First-principles data

1. monoclinic Rb4PuO4 (C2/m, #12): r2SCAN+rVV10 Bader volume averaged over Rb sites 37.8 Å^3, Bader volume averaged over Pu sites 15.7 Å^3, Bader volume averaged over O sites 16.4 Å^3
2. rhombohedral Li2Mg3Si2 (R3m, #160): r2SCAN meta-GGA Bader volume averaged over Li sites 3.8 Å^3, Bader volume averaged over Mg sites 7.2 Å^3, Bader volume averaged over Si sites 49.3 Å^3
3. Sc5RhAu4 (P4/mmm): r2SCAN meta-GGA Bader volume averaged over Sc sites 10.8 Å^3, Bader volume averaged over Rh sites 24.9 Å^3, Bader volume averaged over Au sites 27.3 Å^3
4. cubic Cs2KLuCl6 (Fm-3m, #225): r2SCAN+rVV10 Bader volume averaged over Cs sites 41.7 Å^3, Bader volume averaged over K sites 18.7 Å^3, Bader volume averaged over Lu sites 12.9 Å^3, Bader volume averaged over Cl sites 35.5 Å^3
5. monoclinic CaMn5Cl12 (C2/m, #12): r2SCAN+U+rVV10 Bader volume averaged over Ca sites 12.7 Å^3, Bader volume averaged over Mn sites 11.4 Å^3, Bader volume averaged over Cl sites 29.4 Å^3
6. monoclinic Na2UHfN4 (P2/m, #10): r2SCAN meta-GGA Bader volume averaged over Na sites 8.6 Å^3, Bader volume averaged over U sites 15.2 Å^3, Bader volume averaged over Hf sites 11.2 Å^3, Bader volume averaged over N sites 16.5 Å^3
7. orthorhombic LaCuZn2 (Cmcm, #63): r2SCAN meta-GGA Bader volume averaged over La sites 22.3 Å^3, Bader volume averaged over Cu sites 17.1 Å^3, Bader volume averaged over Zn sites 18.2 Å^3
8. cubic FeRhIrGa (F-43m, #216): r2SCAN meta-GGA Bader volume averaged over Fe sites 9.6 Å^3, Bader volume averaged over Rh sites 15.7 Å^3, Bader volume averaged over Ir sites 18.6 Å^3, Bader volume averaged over Ga sites 10.4 Å^3
9. monoclinic Rb3Ac2BiSe6 (C2/m, #12): r2SCAN+rVV10 Bader volume averaged over Rb sites 29.3 Å^3, Bader volume averaged over Bi sites 24.8 Å^3, Bader volume averaged over Ac sites 26.1 Å^3, Bader volume averaged over Se sites 41.4 Å^3
10. orthorhombic ScMoAl (Imma, #74): r2SCAN meta-GGA Bader volume averaged over Sc sites 11.9 Å^3, Bader volume averaged over Mo sites 25.9 Å^3, Bader volume averaged over Al sites 16.1 Å^3
11. monoclinic CsNi(SCN)3 (P2_1/c, #14): r2SCAN meta-GGA Bader volume averaged over Cs sites 39.1 Å^3, Bader volume averaged over Ni sites 9.8 Å^3, Bader volume averaged over C sites 11.2 Å^3, Bader volume averaged over N sites 18.0 Å^3, Bader volume averaged over S sites 29.0 Å^3
12. monoclinic Fe3Ni (P2/m, #10): r2SCAN meta-GGA Bader volume averaged over Fe sites 11.3 Å^3, Bader volume averaged over Ni sites 12.1 Å^3
13. trigonal V4Cr3Ru2 (P-3m1, #164): r2SCAN meta-GGA Bader volume averaged over V sites 10.5 Å^3, Bader volume averaged over Cr sites 12.6 Å^3, Bader volume averaged over Ru sites 19.6 Å^3
14. tetragonal NbRhIrGa (I-4m2, #119): r2SCAN meta-GGA Bader volume averaged over Nb sites 12.2 Å^3, Bader volume averaged over Rh sites 16.2 Å^3, Bader volume averaged over Ir sites 19.1 Å^3, Bader volume averaged over Ga sites 12.0 Å^3
15. Ba5LaPd4 (C2/m): r2SCAN meta-GGA Bader volume averaged over Ba sites 41.6 Å^3, Bader volume averaged over La sites 24.7 Å^3, Bader volume averaged over Pd sites 38.7 Å^3
16. monoclinic InICl2 (C2/m, #12): r2SCAN+rVV10 Bader volume averaged over In sites 14.9 Å^3, Bader volume averaged over I sites 45.4 Å^3, Bader volume averaged over Cl sites 31.1 Å^3
17. trigonal LuCuSeS (P3m1, #156): r2SCAN meta-GGA Bader volume averaged over Lu sites 14.1 Å^3, Bader volume averaged over Cu sites 14.3 Å^3, Bader volume averaged over Se sites 26.9 Å^3, Bader volume averaged over S sites 28.5 Å^3
18. monoclinic In2S3 (C2/m, #12): r2SCAN meta-GGA Bader volume averaged over In sites 17.1 Å^3, Bader volume averaged over S sites 28.4 Å^3
19. monoclinic C12H16Cl2O2 (P2_1/c, #14): r2SCAN+rVV10 Bader volume averaged over C sites 9.0 Å^3, Bader volume averaged over H sites 6.4 Å^3, Bader volume averaged over O sites 13.8 Å^3, Bader volume averaged over Cl sites 30.2 Å^3
20. BaZnGe (P63/mmc): r2SCAN meta-GGA Bader volume averaged over Ba sites 28.8 Å^3, Bader volume averaged over Zn sites 21.7 Å^3, Bader volume averaged over Ge sites 32.2 Å^3
21. orthorhombic Rh3Ge2 (Cmcm, #63): r2SCAN meta-GGA Bader volume averaged over Rh sites 15.9 Å^3, Bader volume averaged over Ge sites 12.6 Å^3
22. Y5ZrRu6 (Immm): r2SCAN meta-GGA Bader volume averaged over Y sites 14.2 Å^3, Bader volume averaged over Zr sites 13.9 Å^3, Bader volume averaged over Ru sites 24.1 Å^3
23. orthorhombic Cs11K3 (Immm, #71): r2SCAN meta-GGA Bader volume averaged over Cs sites 102.6 Å^3, Bader volume averaged over K sites 150.3 Å^3
24. La3NbO7 (Cmcm): r2SCAN meta-GGA Bader volume averaged over La sites 18.4 Å^3, Bader volume averaged over Nb sites 8.9 Å^3, Bader volume averaged over O sites 14.4 Å^3